Computed values

## In3NiO6 [R-3, rhombohedral]
r2SCAN+U results
calculated band gap: 0.97 eV

## NbSbO5 [P-1, triclinic], ISPIN = 1
r2SCAN+rVV10 results
calculated band gap: 3.10 eV

## Y3TiO6 [Cmc21]
r2SCAN+U results
volume: 13.3 Å³/atom

## RbSbO3 [Pn-3, cubic]
r2SCAN results
volume: 15.5 Å³/atom

## SiO [P222_1, orthorhombic]
r2SCAN results
calculated band gap: 1.16 eV

## TiPd6BaSe2S6 [R-3, rhombohedral], (01-12) slab
r2SCAN results
specific surface energy: 0.69 J m-2

## Ga2Te3 [P2_1/c, monoclinic]
r2SCAN results
D_calc: 5.00 g/cm^3
cohesive energy per atom: 2.89 eV/atom
observed: Ga2Te3 (F-43m): cohesive energy = 3.04 eV per atom (heats of formation); Ga2Te3 (α, F-43m): density = 5.57 g/cm³ (300 K)

## ordered Bi2Te0.5S2.5 [P2_1/m, monoclinic]
r2SCAN+rVV10 results
calculated band gap: 1.05 eV

## Os2IrO6 [P4_2/mnm, tetragonal]
r2SCAN results
heat of formation: -1.04 eV/atom

## Pd2CuF6 [P-1, triclinic]
r2SCAN results
largest atomic magnetic moment: 1.34 μ_B
saturation magnetic polarisation Js: 0.00 T
min(E_non-FM) − EFM: -89 meV per magnetic atom

## IrCu2Sr2O5 [Cmce, orthorhombic]
r2SCAN results
calculated band gap: 0.00 eV

## Cr3Si-type NiV3
r2SCAN results
D_calc: 7.03 g/cm^3
energy above the lowest-energy combination of other phases: -41 meV/atom
cohesive energy per atom: 4.84 eV/atom
density of states at the Fermi level: 0.96 per eV per atom